According to transition-state theory on CCSD(T)//PBE0-D3(BJ), the gas-phase reaction SiH3F → SiH2 + HF (remark: not checked against measurements) has a base-10 logarithm of the high-pressure limiting rate constant (in s⁻¹) at 200 °C of -27.3, a base-10 logarithm of the high-pressure limiting rate constant (in s⁻¹) at 300 °C of -20.0 and a base-10 logarithm of the high-pressure limiting rate constant (in s⁻¹) at 400 °C of -14.9.
According to r2SCAN + Boltzmann transport with electron-phonon scattering, gamma-MoC (P-6m2) (remark: this method missed its lab check on Hall coefficients for a constant mean free path) has an ordinary RH at 295 K (H ∥ a, low-field limit, negative if electron-like) of 5.81 ×10⁻¹⁰ m³/C, a normal Hall coefficient at 295 K in a weak magnetic field parallel to c (negative for n-type conduction) of 8.89 ×10⁻¹⁰ m³/C, a directionally averaged low-field Hall coefficient R0 at T = 295 K of 6.83 ×10⁻¹⁰ m³/C and a 295 K Hall mobility calculated from directional means (phonon scattering only) of 83 cm2/V·s.
According to HSE06 + transition-state theory with a kT/h prefactor, oxygen atom at a regular site near the amorphous HfO2/amorphous In3GaZn2O8 interface (2.0 Å into the amorphous HfO2 from interface 1, total charge +1, reaction: O-H → H on another O, sought towards the channel's middle) (remark: one path at one site in one model; a higher saddle may be missing; more than one step, with one saddle converged; not checked against measurements) has a base-10 logarithm of the zero-point-corrected forward rate in s⁻¹ at 125 °C of -1.8 and a base-10 logarithm of the zero-point-corrected forward rate in s⁻¹ at 400 °C of 4.4.
According to DLPNO-CCSD(T)/CBS//B3LYP-D4 plus ωB97M-V/SMD solvation with no outer waters, the ligand-exchange equilibrium [Si(OH)4] + C2H4O2 ⇌ [Si(C2H3O2)(OH)3] + H2O in water (ligand, in any protonation state: acetate) (remark: not checked against measurements, and ωB97M-V/SMD's mean absolute error on binding constants is 8.1 log units) has a logarithmic equilibrium constant log K at 25 °C of -3.3.
According to HSE06 on r2SCAN+rVV10 geometries, cubic rocksalt (B1) AlN with 27.1% scandium substitution on the cation sublattice (stress-free, one quasi-random Al35Sc13N48 cell) (remark: the same calculation in r2SCAN+rVV10 missed its lab check) has a relative energy with respect to the wurtzite phase of 146.7 meV per formula unit.
At the PBE0-D3(BJ)//ωB97X-D3(BJ) level, the gas-phase dissociative ionization e⁻ + W(CO)2(NO) → W(CO)2⁺ + NO + 2 e⁻ (remark: not checked against measurements; a ground state's spin is unsure) shows a thermochemical threshold at 0 K of 10.72 eV.
According to DD-PBE0, oxygen vacancy in amorphous indium–gallium oxide (In:Ga atomic ratio 3:1) (180-atom sample no. 4, Fermi level at the conduction band minimum, against ½O2) (remark: a learned potential made the glass; not checked against measurements; the highest saddle's energy is only estimated; corrected for the glass's own relaxation; a lower path may be missing) has an E_f + Em (lowest formation energy, long-range migration barrier), q = +2 of 2.97 eV.
At the HSE06 level, F on O's site in amorphous In-Ga-Zn oxide (In:Ga:Zn = 2:1:2) (at an O site originally bonded to Zn at 2.03 Å, Zn at 2.08 Å, In at 2.11 Å, In at 2.25 Å) (remark: a learned potential made the glass; not checked against measurements; one site in one model; includes a lasting rearrangement of the glass) shows an O vacancy filling energy relative to ½F2 (q = 0 empty, q = +1 filled, EF at the CBM, negative if exothermic) of -4.52 eV and an O vacancy filling energy relative to ½F2 (q = +2 empty, q = +1 filled, EF at the CBM, negative if exothermic) of -3.87 eV.